{"formula": "extra tungsten atom in fluorosilicate glass (SiOF) with F content of 7%", "case": "charge +1, mean over cells", "xc": "r²SCAN", "remark": "the glass is a bond-switching model", "Bader charge of W at the highest-energy point of the migration path [e]": 1.03, "M_tot at the migration TS [μ_B]": 3, "distance between W and the closest neighboring atom in the activated state of migration [angstrom]": 2.10, "network deformation energy of the glass in the activated state of the diffusion hop [eV]": 2.47}
{"formula": "bare W(110)", "case": "surface W atom (bonded to 10 W, and to Ga of the adsorbate; level with the adsorbate-free surface's top heavy atom) beside intact adsorbed GaMe3, coverage 0.88 per nm²", "xc": "r2SCAN on r2SCAN+rVV10 geometries", "remark": "at best metastable, as a reacted form is lower", "ground-state Bader charge of W [e]": -0.04, "net Bader charge of the core-ionized tungsten atom, core-hole charge included [e]": -0.65}
{"formula": "2H-tungsten disulfide", "sg": "No. 194", "case": "chlorine-tantalum pair (ClS–TaW), 2H polytype, at the measured lattice, charge 0", "xc": "r²SCAN", "mean QTAIM charge q(W) of 2 atoms 4.1 Å from the centre of the defect [e]": 1.33}
{"formula": "intermetallic OsAl", "sg": "No. 221", "case": "vacancy-mediated tungsten diffusion, on Al's site, paired with a vacancy of Al", "xc": "r²SCAN", "remark": "in the lowest pair an atom of Os has filled the Al vacancy and left its own site empty", "QTAIM charge of W in the ground-state configuration [e]": 1.04, "magnetic moment of the tungsten atom in the minimum-energy configuration [μ_B]": 0, "relaxation volume in the lowest-energy state [Å3]": 1.8, "d_min(W-Os) in the lowest-energy configuration [angstrom]": 2.58, "d_min(W-Al) in the lowest-energy configuration [angstrom]": 2.93}
{"formula": "Ge(100)-p(2×2) (clean, buckled dimers)", "case": "W atom (in F4W; bonded to 4 F, and to 3 Ge of the surface) of the adsorbed product of the step WF5* → WF4* + F* (earlier: WF6 dissociates at its bond to F), coverage 0.78 per nm²", "xc": "r2SCAN on r2SCAN+rVV10 geometries", "remark": "the product may have lower forms", "ground-state Bader charge of W [e]": 2.30}
{"formula": "an extra W atom in amorphous Si2N2O", "case": "charge 0, mean over cells", "xc": "r²SCAN", "remark": "a learned potential made the glass", "Bader charge of W at the highest-energy point of the migration path [e]": 0.83, "M_tot at the migration TS [μ_B]": 2, "distance between W and the closest neighboring atom in the activated state of migration [angstrom]": 1.97, "network deformation energy of the glass in the activated state of the diffusion hop [eV]": 5.08}
{"formula": "an extra W atom in phosphosilicate glass with one P to eight Si", "case": "charge +3, mean over cells' lowest sites", "xc": "r²SCAN", "remark": "the glass is a bond-switching model", "QB(W) [e]": 2.23, "net spin moment [μ_B]": 2.3}